Calculated properties

Nb2S (100) surface (C2/m), 13.6 Å slab
functional: PBEsol
work function: 4.01 eV

FeRhTi4 (110) surface (P4/mmm), 6.4 Å slab
functional: vdW-DF2
work function: 4.34 eV

Co2Fe3Ni3 (110) surface (P4mm), 6.9 Å slab
functional: HSE06
work function: 4.12 eV

GeS4Sc5, thin (110)-oriented layer, approx. thickness: 12 Å, orientation: {210} (parent cubic basis), substitution: Lu for outermost Sc
functional: HSE06
work function: 2.22 eV

CoCrMnSi (110) surface (F-43m), 7.9 Å slab
functional: BEEF-vdW
remark: doubtful
work function: 4.88 eV

Ga2Ru (001) surface (Fddd), 6.5 Å slab
functional: r2SCAN
work function: 4.38 eV

Al4CuTi2 (11-20) surface (R3m), 7.0 Å slab
functional: vdW-DF3-opt1
work function: 3.96 eV

Rh2Ta, thin (001)-oriented layer, ~12 Å thick, outermost Rh replaced by Co
functional: HSE06
work function: 3.89 eV

SrIr2Si2 (P4/nmm), (100) surface, 4.1 Å film
functional: SCAN+rVV10
work function: 3.69 eV

Cu2NiSr (11-20) surface (R-3m), 8.2 Å slab
functional: PBEsol
work function: 3.56 eV

LaRuSi2 (010) surface (P2_1/m), 10.2 Å slab
functional: HISS+SOC
work function: 3.67 eV

TaRh3 (P63/mmc), (0001) surface, 19.9 Å film
functional: HSE06
work function: 4.75 eV